Calculated properties

crystal	space group	case	functional	remark	electron effective mass m* [m_0]	experimental value
CdZnTe2	#115	-	PBEsol	-	0.07	-
pyrite-type MgTe2	Pa-3	-1.5% biaxial strain in the (111) plane	r2SCAN	-	0.48	-
SnPbGe2Se4	#6	+1.5% biaxial strain in the (001) plane	rVV10	-	0.26	-
scheelite-type hafnium germanate	-	-1.5% uniaxial strain along [100]	GLLB-SC	-	0.49	-
SnGe5Te3Se3	-	sheet	PBE	-	0.11	-
Al2AsSb	#160	-	r2SCAN	-	0.13	-
CaPbHf2O6	P4/mmm	-	PBEsol	-	0.62	-
T2-phase sodium niobium oxide	-	+2% biaxial strain in the (110) plane	PBEsol	doubtful	0.40	-
brookite (titania)	-	+0.8% biaxial strain in the (010) plane	PBEsol	-	1.34	unstrained TiO2 (anatase, I41/amd): electron mass 1 m_e (single crystal)
Ge3Si3N8	#5	-2.4% uniaxial strain along [001]	LDA	-	0.47	-
CdZnGe4O10	#38	-2.4% biaxial strain in the (001) plane	r2SCAN	-	0.24	-
TiF2Cl2	#65	-	r²SCAN+D3(BJ)	doubtful	1.49	-